{"compound": "the gas-phase reaction Al(CH3)3 + SiH3NHSiH3 → Al(N(SiH3)2)(CH3)2 + CH4", "system": "second reactant: a molecular model of an imide bridge; surface modeled: silicon nitride", "method": "transition-state theory with Eckart tunneling on CCSD(T)//ωB97X-D3(BJ)", "remark": "not checked against measurements", "log10(k_∞/cm³ molecule⁻¹ s⁻¹) at 100 °C": -17.8, "log10(k_∞/cm³ molecule⁻¹ s⁻¹) at 200 °C": -17.4, "log10(k_∞/cm³ molecule⁻¹ s⁻¹) at 300 °C": -17.0, "log10(k_∞/cm³ molecule⁻¹ s⁻¹) at 400 °C": -16.6}
{"compound": "H + Al(CH3)2Cl → H2 + Al(CH2)(CH3)Cl (abstraction, gas phase)", "method": "transition-state theory with Eckart tunneling on PBE0-D3(BJ)//ωB97X-D3(BJ)", "log10(k_∞/cm³ molecule⁻¹ s⁻¹) at 100 °C": -13.2, "log10(k_∞/cm³ molecule⁻¹ s⁻¹) at 200 °C": -12.7, "log10(k_∞/cm³ molecule⁻¹ s⁻¹) at 300 °C": -12.3, "log10(k_∞/cm³ molecule⁻¹ s⁻¹) at 400 °C": -12.0}
{"compound": "gas-phase oxidative addition of H2O to Ru(CO)4 to form RuH(OH)(CO)4", "method": "transition-state theory with Eckart tunneling on r2SCAN-D4//ωB97X-D3(BJ)", "remark": "the same calculation in ωB97M-V missed its lab check on rates; may be far slower at low pressure", "log10(k_∞/cm³ molecule⁻¹ s⁻¹) at 100 °C": -22.2, "log10(k_∞/cm³ molecule⁻¹ s⁻¹) at 200 °C": -20.4, "log10(k_∞/cm³ molecule⁻¹ s⁻¹) at 300 °C": -19.2, "log10(k_∞/cm³ molecule⁻¹ s⁻¹) at 400 °C": -18.2}
{"compound": "gas-phase abstraction Ru(C2H5)Cp(CO)2 + CH3 → Ru(CH3CH)Cp(CO)2 + CH4", "method": "transition-state theory with Eckart tunneling on PW6B95-D3(BJ)//ωB97X-D3(BJ)", "remark": "not checked against measurements", "log10(k_∞/cm³ molecule⁻¹ s⁻¹) at 100 °C": -16.4, "log10(k_∞/cm³ molecule⁻¹ s⁻¹) at 200 °C": -15.8, "log10(k_∞/cm³ molecule⁻¹ s⁻¹) at 300 °C": -15.3, "log10(k_∞/cm³ molecule⁻¹ s⁻¹) at 400 °C": -15.0}
{"compound": "H + MoOCl4 → HCl + MoOCl3 (abstraction, gas phase)", "method": "transition-state theory with Eckart tunneling on CCSD(T)//ωB97X-D3(BJ)", "remark": "not checked against measurements; its basis overbinds saddles with such heavy atoms, so the barrier is probably too low", "log10(k_∞/cm³ molecule⁻¹ s⁻¹) at 100 °C": -10.7, "log10(k_∞/cm³ molecule⁻¹ s⁻¹) at 200 °C": -10.5, "log10(k_∞/cm³ molecule⁻¹ s⁻¹) at 300 °C": -10.4, "log10(k_∞/cm³ molecule⁻¹ s⁻¹) at 400 °C": -10.2}
{"compound": "gas-phase protolysis RuCp2 + HCOOH → Ru(HCOO)Cp + CpH", "method": "transition-state theory with Eckart tunneling on ωB97M-V//ωB97X-D3(BJ)", "remark": "this method missed its lab check on rates", "log10(k_∞/cm³ molecule⁻¹ s⁻¹) at 100 °C": -40.6, "log10(k_∞/cm³ molecule⁻¹ s⁻¹) at 200 °C": -34.8, "log10(k_∞/cm³ molecule⁻¹ s⁻¹) at 300 °C": -31.1, "log10(k_∞/cm³ molecule⁻¹ s⁻¹) at 400 °C": -28.4}
{"compound": "gas-phase protolysis SiH3N(CH3)2 + CH3OH → SiH2(N(CH3)2)(OCH3) + H2", "method": "transition-state theory with Eckart tunneling on CCSD(T)//ωB97X-D3(BJ)", "remark": "the same calculation in ωB97M-V missed its lab check on rates", "log10(k_∞/cm³ molecule⁻¹ s⁻¹) at 100 °C": -31.0, "log10(k_∞/cm³ molecule⁻¹ s⁻¹) at 200 °C": -27.7, "log10(k_∞/cm³ molecule⁻¹ s⁻¹) at 300 °C": -25.5, "log10(k_∞/cm³ molecule⁻¹ s⁻¹) at 400 °C": -23.9}
{"compound": "gas-phase ligand exchange MoH2Cp2 + Al(CH3)3 → MoH(CH3)Cp2 + AlH(CH3)2", "method": "transition-state theory with Eckart tunneling on ωB97M-V//ωB97X-D3(BJ)", "remark": "not checked against measurements", "log10(k_∞/cm³ molecule⁻¹ s⁻¹) at 100 °C": -36.1, "log10(k_∞/cm³ molecule⁻¹ s⁻¹) at 200 °C": -31.7, "log10(k_∞/cm³ molecule⁻¹ s⁻¹) at 300 °C": -28.9, "log10(k_∞/cm³ molecule⁻¹ s⁻¹) at 400 °C": -26.8}
{"compound": "ligand-exchange pathway from IrH(CO)4 + SiH2Cl2 to IrCl(CO)4 + SiH3Cl in the gas phase", "method": "transition-state theory with Eckart tunneling on PBE0-D3(BJ)//ωB97X-D3(BJ)", "remark": "not checked against measurements; part of the path wasn't followed, so the barrier may be higher", "log10(k_∞/cm³ molecule⁻¹ s⁻¹) at 100 °C": -38.7, "log10(k_∞/cm³ molecule⁻¹ s⁻¹) at 200 °C": -33.5, "log10(k_∞/cm³ molecule⁻¹ s⁻¹) at 300 °C": -30.1, "log10(k_∞/cm³ molecule⁻¹ s⁻¹) at 400 °C": -27.7}
{"compound": "the gas-phase ligand exchange MoO2Cl2 + Si2H6 → MoH(O)2Cl + SiH3SiH2Cl", "method": "transition-state theory with Eckart tunneling on PBE0-D3(BJ)//ωB97X-D3(BJ)", "remark": "not checked against measurements", "log10(k_∞/cm³ molecule⁻¹ s⁻¹) at 100 °C": -28.5, "log10(k_∞/cm³ molecule⁻¹ s⁻¹) at 200 °C": -25.5, "log10(k_∞/cm³ molecule⁻¹ s⁻¹) at 300 °C": -23.6, "log10(k_∞/cm³ molecule⁻¹ s⁻¹) at 400 °C": -22.1}
{"compound": "gas-phase reaction WF6 + cyclo[CH2SiH2CH2SiH2] → W(CH2SiH2CH2SiH2F)F5", "system": "second reactant: a molecular model of a carbosilane ring of two Si; surface modeled: a low-k organosilicate", "method": "transition-state theory with Eckart tunneling on r2SCAN-D4//ωB97X-D3(BJ)", "remark": "not checked against measurements", "log10(k_∞/cm³ molecule⁻¹ s⁻¹) at 100 °C": -35.7, "log10(k_∞/cm³ molecule⁻¹ s⁻¹) at 200 °C": -31.3, "log10(k_∞/cm³ molecule⁻¹ s⁻¹) at 300 °C": -28.5, "log10(k_∞/cm³ molecule⁻¹ s⁻¹) at 400 °C": -26.4}
{"compound": "gas-phase silylation Rh(C2H4)2(acac) + Si2H6 → Rh(C2H4)2(SiH3) + SiH3OC(CH3)(CHC(CH3)(O))", "system": "acac: acetylacetonate", "method": "transition-state theory with Eckart tunneling on PW6B95-D3(BJ)//ωB97X-D3(BJ)", "remark": "not checked against measurements; a far lower saddle may exist; the pair may be trapped as a complex", "log10(k_∞/cm³ molecule⁻¹ s⁻¹) at 100 °C": -21.7, "log10(k_∞/cm³ molecule⁻¹ s⁻¹) at 200 °C": -20.2, "log10(k_∞/cm³ molecule⁻¹ s⁻¹) at 300 °C": -19.3, "log10(k_∞/cm³ molecule⁻¹ s⁻¹) at 400 °C": -18.6}